The reaction C2H5* → H* + C2H4(g) (β-hydride elimination; the group's β H atom goes to a surface P atom that is bonded to its site) at two bonded surface atoms (In-C2H5 and bare P) on otherwise clean InP(111)A-2×2 (1.80 nm² cell) was studied in r²SCAN+rVV10, where its Bader charge of reacting In (TS) equals 0.96 e, its Bader charge of reacting P (TS) equals -0.56 e and its Bader charge of reacting H (TS) equals -0.08 e.

Within r²SCAN+rVV10, the etch step *InF3 + *O + HF(g) + H2O(g) → *InF3-F + *O-H + H2O(g) (HF splitting its H-F bond over InF3 and O, with H2O as the proton's relay) on fluorinated bixbyite In2O3(111) at 10.1 F/nm² (at a site with one In that starts bonded to O at 2.09, O at 2.17, O at 2.29, F at 2.11, F at 2.16 and F at 2.24 Å, 1.78 nm² cell) (remark: the surface has many forms, and lower ones may exist; charges from the smooth valence density) is found to have a QTAIM charge of the reacting In atom in the transition state of 2.10 e and a QTAIM charge of the reacting F atom in the transition state of -0.72 e.